Simulation summary

free-standing SnO<sub>2</sub> in the rutile structure (P42/mnm, (110) slab, thickness = 6 cation layers) ((2×1) slab cell, clean, 1 Zn-for-Sn substitution and 1 V_O per 43 Å² surface unit cell, dopants in the surface cation plane) was studied in r2SCAN+rVV10 (remark: not checked against measurements), where its mean effective coordination number of Zn equals 4.8, its mean bond length of Zn equals 2.119 Å, its mean Bader charge of Zn equals 1.38 e, its shortest distance from Zn to O vacancy equals 4.84 Å and its mean change in the bond vectors far from the dopants equals 0.01 Å.